{"formula": "LiAlC", "sg": "F-43m", "xc": "HSE06", "calculated energy gap [eV]": 1.5}